First-principles data

r2SCAN+rVV10 with independent particles and HSE06's gap, at 589 nm predicts that orthorhombic CsPbBr3 in Pnma (gap: HSE06, wavelength: 589, thickness: 500) has a real part of the refractive index at 589 nm (provided the direct gap exceeds the photon energy) of 2.05 and a birefringence Δn at 589 nm for a photon energy below the direct gap of 0.077.
DFT-HSE06 gives Ca2BiF7 in Fmm2 a formation enthalpy of -3.39 eV per atom.
DFT-r2SCAN predicts that MgPt(CN)2 in R-3m has a density ρ of 6.20 g/cm^3 and an electronic density of states at the Fermi level N(EF) of 0.089 per eV per atom.
DFT-r2SCAN gives Be2(SO4)F2 in I-42m a theoretical direct band gap of 7.55 eV.